DFT results

1. PtPdSe2S2 [Pc, monoclinic], atomically thin sheet, 2-layer-thick film: HSE06@PBE calculated smallest direct gap 2.013 eV
2. Fe6AlInC2 [Fm-3m]: AM05 net moment 0.62 μB/atom
3. NbWB2 [Amm2, orthorhombic], (010) surface plane, 8.0 Å slab: MACE-MPA-0 (machine-learned potential) surface energy 3.29 J/m2
4. Si3C [P3m1], neutral Si vacancy (site 1 of 9), 36-atom cell, C-rich: PET-MAD-S 1.6 (machine-learned potential) defect formation energy -0.04 eV
5. InTe [R3m, rhombohedral], atomically thin sheet, 3-layer-thick film: PBEsol+D3(BJ) (remark: doubtful) electron affinity 4.20 eV
6. Al2NP [P3m1, trigonal], (11-20) surface plane, 5.2 Å slab: HSE06+D3(BJ) ionization energy 5.88 eV
7. MgGa2SnN4 [Pm]: MACE-MPA-0 (machine-learned potential) bulk modulus 127 GPa
8. InSbTe3 [C2/m], sheet, 1 layer: LDA calculated band gap 0.00 eV